First-principles data

At the HSE06 (partly with r²SCAN force constants) + T-matrix and Boltzmann transport level, W replacing Si in 4H-SiC (4H polytype, quasi-cubic (k) Si site, neutral, 2 unpaired electrons, 1e20 defects/cm³) (remark: the same calculation in r2SCAN missed its lab check; leaves out scattering by the defect's spin or reorientation; from a small supercell, whose images affect the defect strongly) shows a mean phonon-defect scattering rate at 2 THz (force-constant perturbation only) of 0.23 ns⁻¹, a mean phonon-defect scattering rate at 3 THz (force-constant perturbation only) of 1.4 ns⁻¹, a mean phonon-defect scattering rate at 4 THz (force-constant perturbation only) of 7.2 ns⁻¹, a mean phonon-defect scattering rate at 6 THz (force-constant perturbation only) of 120 ns⁻¹, a mean phonon-defect scattering rate at 8 THz (force-constant perturbation only) of 120 ns⁻¹ and a mean phonon-defect scattering rate at 12 THz (force-constant perturbation only) of 49 ns⁻¹.